DFT results

transition-state theory on ωB97M-V//r2SCAN+rVV10 predicts that the reaction O-H* + Hf(MeCp)2Me(OMe) → O-Hf(MeCp)2(OMe)* + CH4 (Hf(MeCp)2Me(OMe) = methoxo(methyl)bis(methylcyclopentadienyl)hafnium) at a full inhibitor layer of ethanol (bound by EtOH + OH* → C2H5O* + H2O; 5.9 per nm²), less one molecule per cell, on a-HfO$_2$ (6.7 OH/nm²) (1.19 nm² supercell, gas pressure 10 Pa) (remark: not checked against measurements; a spectator ligand has slipped on or left its metal; one patch of a glass that a learned potential made; with estimated vibrations) has a log10 of the net rate per site in s⁻¹, ignoring competing reactions (150 °C) of -22.9, a log10 of the net rate per site in s⁻¹, ignoring competing reactions (250 °C) of -19.5 and a log10 of the net rate per site in s⁻¹, ignoring competing reactions (350 °C) of -17.1.